Simulation summary

When a randomly substituted solid solution of (V0.875Ru0.125)2O5 (space group Pmmn) is calculated with r²SCAN+rVV10, the volume is 12 Å3/atom.